DFT results

PET-OMat-S (machine-learned potential) predicts that Ba2SrMgS4 (Cmmm) has a lowest optical phonon at the zone centre (negative if imaginary) of -124.2 cm⁻¹.
r2SCAN+D3(BJ) gives the tin lead arsenide Sn₅PbAs₆ (Cm) (at the lattice parameters of Sn₅GeAs₆) a lowest optical phonon at the zone centre (negative if imaginary) of 37.50 cm⁻¹.
PBEsol predicts that intermetallic Sr₂PtNi₃ (R-3m) (at the lattice parameters of Sr₂PtPd₃) has a lowest optical phonon at the zone centre (negative if imaginary) of 39.38 cm⁻¹.
PET-MAD-S 1.6 (machine-learned potential) predicts that In₇P₂As₂Sb₃ (I-4m2) has a lowest optical phonon at the zone centre (negative if imaginary) of 32.28 cm⁻¹, a mean lattice thermal conductivity at 300 K of 9.963 W/(m K), a lattice thermal conductivity across the c axis at 300 K of 11.61 W/(m K) and a mean lattice thermal conductivity at 300 K with a single isotope of each element of 9.993 W/(m K).